[r2SCAN] a-InGaZnO4 cooled at a rate of 270 × 10¹² K/s, O atom (bonded to 2 In, 1 Ga and 1 Zn; 3.44 Å from the defect) at an O vacancy (charge +2; the missing O was bonded to 1 In and 2 Ga; nearest metals Ga at 1.6 Å, Ga at 2.1 Å, In at 2.3 Å, In at 3.3 Å and Zn at 3.6 Å) (remark: such values missed their lab check; a learned potential made the glass; includes a lasting rearrangement of the glass): oxygen-17 quadrupolar coupling C_Q = -3.18 MHz, EFG asymmetry parameter η = 0.66